When a nanosheet of rhombohedral SiTe in R-3m, no. 166 (2-layer stack) is calculated with rev-vdW-DF2, the calculated band gap is 0.00 eV. In experiments on bulk SiTe (amorphous), the optical gap is 1.24 eV (mobility edge to mobility edge transition, pump-probe reflectivity).
We ran hybrid DFT (HSE06) on a substitutional calcium impurity at the yttrium site (Ca_Y) in tetragonal TaYBa2O6 in I4/m, no. 87 (1 of 4 replaced) (remark: doubtful: it includes the strain energy of another functional's geometry) and found that its substitution energy is 5.06 eV.